Simulation summary

gaseous [VF4]2 / ωB97M(2)//PBE0-D3(BJ) (remark: a ground state's spin is unsure) / energy of the broken-symmetry singlet relative to the triplet: 0.1 kJ/mol
gaseous RhF5 / ωB97M(2)//PBE0-D3(BJ) / energy of the broken-symmetry singlet relative to the triplet: 24.6 kJ/mol / energy of the quintet relative to the triplet: 50.7 kJ/mol
gaseous [MoBr5]2 / PBE0-D3(BJ) (remark: a ground state's spin is unsure) / energy of the broken-symmetry singlet relative to the triplet: 0.6 kJ/mol
gaseous Bi(OH) / PBE0-D3(BJ) / energy of the broken-symmetry singlet relative to the triplet: 27.5 kJ/mol
gaseous WO / PBE0-D3(BJ) (remark: spin-orbit coupling is treated only roughly; a ground state's spin is unsure) / energy of the broken-symmetry singlet relative to the triplet: 28.7 kJ/mol
gaseous [V(CF3)4]2 / PBE0-D3(BJ) (remark: a ground state's spin is unsure) / energy of the broken-symmetry singlet relative to the triplet: 0.0 kJ/mol
gaseous ReF5 / PBE0-D3(BJ) / energy of the broken-symmetry singlet relative to the triplet: 35.7 kJ/mol
gaseous RhF / r2SCAN-D4//PBE0-D3(BJ) (remark: spin-orbit coupling is treated only roughly; the program warned about an electronic state) / energy of the broken-symmetry singlet relative to the triplet: 26.8 kJ/mol
gaseous NbCl3 / PBE0-D3(BJ) / energy of the broken-symmetry singlet relative to the triplet: 22.2 kJ/mol
gaseous Ru(dmae)2, dmae: 2-dimethylaminoethoxo / ωB97M(2)//PBE0-D3(BJ) (remark: a ground state's spin is unsure) / energy of the broken-symmetry singlet relative to the triplet: -0.8 kJ/mol
gaseous IrHCl2 / ωB97M-V//PBE0-D3(BJ) / energy of the broken-symmetry singlet relative to the triplet: 22.3 kJ/mol
gaseous NiO / r2SCAN-D4//PBE0-D3(BJ) / energy of the broken-symmetry singlet relative to the triplet: 39.0 kJ/mol
gaseous Ni(MeCp)2 / r2SCAN-D4//PBE0-D3(BJ) / energy of the broken-symmetry singlet relative to the triplet: 33.4 kJ/mol
gaseous IrI / ωB97M-V//PBE0-D3(BJ) (remark: spin-orbit coupling is treated only roughly) / energy of the broken-symmetry singlet relative to the triplet: 34.4 kJ/mol
gaseous MoEt4 / ωB97M(2)//PBE0-D3(BJ) / energy of the broken-symmetry singlet relative to the triplet: 37.7 kJ/mol
gaseous IrHF2 / r2SCAN-D4//PBE0-D3(BJ) / energy of the broken-symmetry singlet relative to the triplet: 28.5 kJ/mol
gaseous CrF4 / r2SCAN-D4//PBE0-D3(BJ) / energy of the broken-symmetry singlet relative to the triplet: 68.5 kJ/mol
gaseous PtCl4 / PBE0-D3(BJ) / energy of the broken-symmetry singlet relative to the triplet: 9.1 kJ/mol
gaseous NiI2 / r2SCAN-D4//PBE0-D3(BJ) / energy of the broken-symmetry singlet relative to the triplet: 50.0 kJ/mol
gaseous WOCl2 / PBE0-D3(BJ) (remark: a ground state's spin is unsure) / energy of the broken-symmetry singlet relative to the triplet: 13.2 kJ/mol
gaseous NiCl2(py), py: pyridine / ωB97M(2)//PBE0-D3(BJ) / energy of the broken-symmetry singlet relative to the triplet: 32.4 kJ/mol
gaseous PtF2 / PBE0-D3(BJ) (remark: spin-orbit coupling is treated only roughly) / energy of the broken-symmetry singlet relative to the triplet: 34.3 kJ/mol
gaseous NiCl2(NMe3) / PBE0-D3(BJ) / energy of the broken-symmetry singlet relative to the triplet: 43.5 kJ/mol
gaseous IrF / ωB97M(2)//PBE0-D3(BJ) (remark: spin-orbit coupling is treated only roughly) / energy of the broken-symmetry singlet relative to the triplet: 31.4 kJ/mol
gaseous [WCl5]2 / r2SCAN-D4//PBE0-D3(BJ) (remark: a ground state's spin is unsure) / energy of the broken-symmetry singlet relative to the triplet: 1.3 kJ/mol
gaseous RhF3 / r2SCAN-D4//PBE0-D3(BJ) / energy of the broken-symmetry singlet relative to the triplet: 35.4 kJ/mol
gaseous NiHI / PBE0-D3(BJ) / energy of the broken-symmetry singlet relative to the triplet: 46.2 kJ/mol
gaseous RuHF5 / ωB97M(2)//PBE0-D3(BJ) (remark: a species has a lower, rearranged form) / energy of the broken-symmetry singlet relative to the triplet: 25.9 kJ/mol
gaseous MoO2 / r2SCAN-D4//PBE0-D3(BJ) / energy of the broken-symmetry singlet relative to the triplet: 19.2 kJ/mol
gaseous [MoI5]2 / ωB97M(2)//PBE0-D3(BJ) (remark: a ground state's spin is unsure) / energy of the broken-symmetry singlet relative to the triplet: -0.1 kJ/mol
gaseous WOI2 / ωB97M-V//PBE0-D3(BJ) / energy of the broken-symmetry singlet relative to the triplet: 16.0 kJ/mol
gaseous TiBr2 / ωB97M-V//PBE0-D3(BJ) / energy of the broken-symmetry singlet relative to the triplet: 34.7 kJ/mol